Simulation summary

r2SCAN meta-GGA predicts that tungsten tetraboride (Immm, #71) has a density of states within about 0.4 eV of the Fermi level of 0.088 states/eV per atom, a shear modulus (Hill average) of 262.2 GPa, a Young's modulus (Hill average) of 609.3 GPa, a Poisson's ratio (Hill average) of 0.162, a longitudinal speed of sound in a polycrystal of 8.576 km/s and a transverse speed of sound in a polycrystal of 5.447 km/s.
r2SCAN meta-GGA predicts that substitutional copper on the manganese site (Cu_Mn) in VMnRuCo (F-43m, #216) (1 in 8) (remark: doubtful: the cells may be in different spin or electronic states, so their differences needn't come from the stated change) has a substitution energy of 0.94 eV.
mBEEF predicts that Mg2LaY2(0 0 1) surface (Cmcm, #63) (11.0 Å film) has a density of states within about 0.2 eV of the Fermi level of 1.253 states/eV per atom.
r2SCAN+D3(BJ) predicts that a sheet of NbS2 (P-6m2) (4 layers) has a work function of 6.26 eV.